We ran MS2 on ordered CdS0.5Se0.5 (space group P3m1) and found that its calculated VBM–CBM gap is 1.0 eV.